Si-I, sulfur-vacancy complex (VSi–SSi), net spin 0 μB at charge 0 and 1 μB at charge -1; HISS (remark: the spin is unsure; a lower electronic state was found; such values missed their lab check); vertical photoionization energy (electron release from charge -1): 0.42 eV; vertical emission energy if radiative (hole capture at charge -1): 1.00 eV
aqueous-phase oxidation of InCl2(H2O)-PH2 (a model cluster for InP) with Br2 at the In-P bond, 3 further explicit waters, etchant at 1 mol/L, multistep oxidation; PBE0-D3(BJ)/SMD//B3LYP-D4 (remark: this method missed its lab check; the change with temperature is unreliable; rough, as its top isn't a saddle; the metal has fewer neighbors than in many solids, so may react far more easily than its film; the metal may hold too few waters; ωB97M-V's barriers on metals are below measured ones); log10 of the Eyring rate per bond in s⁻¹ (80 °C, 1 mol/L of etchant): 7.9
surface reaction Al(CH3CH(CH2)CH3)3F(ads) → Al(CH3CH(CH2)CH3)3(ads) + F(ads) on IrAl(110) with mixed Al/Ir termination; RPBE//rev-vdW-DF2 (remark: a bond is so stretched that an adsorbate may be little more than its pieces; the barrier may be far too high, as the path may not begin at the reactant's lowest pose); activation barrier from the adsorbed reactant: 1.53 eV
two-atom system of uncharged Ba and Re in free space, lowest electronic state found, relative to the separate atoms; scalar-relativistic PBE0 (remark: not checked against measurements); interaction energy (0.4 Å apart): 8776.0 eV; interaction energy (0.45 Å apart): 6086.6 eV; interaction energy (0.5 Å apart): 4374.3 eV; interaction energy (0.6 Å apart): 2414.1 eV; interaction energy (0.7 Å apart): 1388.4 eV; interaction energy (0.8 Å apart): 824.9 eV
decomposition of adsorbed CC(O)O to adsorbed CO2 and adsorbed atomic carbon on the Ir(111) surface; rev-vdW-DF2; C-C distance in the transition state (breaking bond): 2.01 Å; magnitude of the transition state's imaginary frequency (rigid slab): 366 cm-1; net Bader charge on the adsorbate in the transition state: -0.70 e; zero-point correction to the forward barrier: -0.06 eV
gaseous SnH2(PH3), name: dihydrido(phosphine)tin; ωB97M-V//ωB97X-D3(BJ); change in the cation's energy on relaxing from the neutral's geometry: -0.57 eV
two-atom system of uncharged Cu and Ta in free space, lowest electronic state found, classical scattering by the repulsive part of the potential, Ta striking Cu at rest, by laboratory energy; scalar-relativistic r2SCAN (remark: not checked against measurements); nuclear stopping cross section (at 385 eV): 608 eV Å²; nuclear stopping cross section (at 1154 eV): 1190 eV Å²; nuclear stopping cross section (at 3848 eV): 2330 eV Å²; nuclear stopping cross section (at 11543 eV): 3940 eV Å²
CH2NC(CH3)NC on Ru(10-15); r2SCAN+rVV10//rev-vdW-DF2 (remark: the same calculation in rev-vdW-DF2 missed its lab check); formation energy (against CH4(g), NH3(g) and H2(g)): 3.93 eV
TaN [P-62m], F trapped at a vacancy of Ta, the lowest of the inequivalent Ta sites, F next to 3 Ta and 6 N; DFT-r2SCAN; Bader charge of F: -0.74 e; Bader volume of F: 8.2 Å³
amorphous InGaZnO4 with 6.9 OH per nm², reaction MoO2Cl2 → MoO2Cl* + Cl* at a full inhibitor layer of (dimethylamino)trimethylsilane (bound by SiMe3(NMe2) + H* → SiC3H9* + C2H7N; 3.4 per nm²), less one molecule per cell,, 1.16 nm² cell, gas at 10 Pa; transition-state theory on optB88-vdW//r2SCAN+rVV10 (remark: not checked against measurements; one patch of a glass that a learned potential made; the slab has a lower form; with estimated vibrations); log10 of the forward rate per site in s⁻¹, ignoring the reverse reaction (400 °C): 4.2
rutile TiO2 [P42/mnm], Sb on Ti's site, in the growth that favours it most, with chemical potentials relative to the elements of -0.57 eV for Sb and -6.03 eV for Ti; r2SCAN with HSE06 band edges (remark: not checked against measurements); formation energy with Fermi level at valence band top (charge +1): -2.41 eV; formation energy with Fermi level in mid gap: -0.72 eV
gaseous OsO3F2⁺, doublet, cation of: difluorotrioxoosmium; ωB97X-D3(BJ); lowest Hirshfeld spin population on one O atom: -0.07; highest Hirshfeld spin population on one O atom: 0.90; lowest Hirshfeld spin population on one F atom: -0.06; highest Hirshfeld spin population on one F atom: -0.01
bare Mo(110) surface, ordered monolayer of the carboxylic acid C13H23F3O2 (R-COOH → RCOO* + ½ H2, R = 12,12,12-trifluorododecyl), 4.77 molecules per nm², 1 per cell; r2SCAN+rVV10 on rev-vdW-DF2 geometries (remark: not checked against measurements); work function of the uncoated surface: 4.76 eV
SiH3SiH2 adsorbed on Si-terminated TiSi(210) (axes b < c < a); rev-vdW-DF2 (remark: this method missed its lab check); formation energy (against SiH4(g) and H2(g)): -1.88 eV
baddeleyite (ZrO2), boron at an interstitial site (B_i), with the pure elements as reservoirs; r2SCAN with HSE06 band edges (remark: a lower state may be missing; not checked against measurements); formation energy with Fermi level in mid gap: -0.64 eV; most stable charge with Fermi level in mid gap: 3 e
gaseous trimethyl(methylcyclopentadienyl)platinum (Pt(MeCp)Me3), C atom (bonded to 3 C and Pt), isolated molecule; r2SCAN+rVV10; shortest bond length C-C: 1.42 Å; longest bond length C-C: 1.49 Å; bond length C-Pt: 2.35 Å